Calculated properties

GeSiTa2Ti2 (No. 99) | r2SCAN | near-Fermi-level density of states (DOS, window half-width ≈ 0.2 eV) 0.533 states/eV per atom
MoP2 (molybdenum phosphide) (No. 36) | LAK | near-Fermi-level density of states (DOS, window half-width ≈ 0.2 eV) 0.155 states/eV per atom
C2HgN2Se2 (No. 14) | evGW@r2SCAN | computed direct gap Eg,dir 4.965 eV
ScFeGa5 (P4/mmm) | HISS | wavenumber of the lowest-lying optical phonon at the Brillouin zone centre (negative if imaginary) 91.62 cm^-1
AgCaLaSeTe2 (No. 63) | PET-OMat-S (machine-learned potential) | wavenumber of the lowest-lying optical phonon at the Brillouin zone centre (negative if imaginary) 38.35 cm^-1
BaNi2P2 (barium nickel phosphide) (No. 139), 3 GPa | PBEsol | near-Fermi-level density of states (DOS, window half-width ≈ 0.2 eV) 0.727 states/eV per atom
NiP2 (nickel phosphide) (No. 58) | SCAN (remark: doubtful: it includes the strain energy of another functional's geometry) | formation energy -0.44 eV/atom [lab value: NiP2 (C2/c): formation enthalpy -40 kcal/mol (298 K)]
Rb3AlGa2O6 (rubidium aluminum gallium oxide) (No. 12) | PBEsol | wavenumber of the lowest-lying optical phonon at the Brillouin zone centre (negative if imaginary) 72.30 cm^-1 | orientationally averaged electronic relative permittivity εr,∞ 3.897 | directionally averaged long-wavelength refractive index 1.974